* pristine W(110), reaction Hf(NMe2)4 → C8H23HfN4* + H* (by C-H scission; Hf(NMe2)4 = tetrakis(dimethylamido)hafnium) at a full inhibitor layer of trimethylamine (bound by NMe3 → C3H8N* + ½ H2; 3.4 per nm²), less one molecule per cell,, 1.48 nm² cell: r2SCAN+rVV10 Bader charge of the reacting W atom at the transition state 0.16 e, Bader charge of the reacting C atom at the transition state 0.07 e, Bader charge of the reacting H atom at the transition state -0.11 e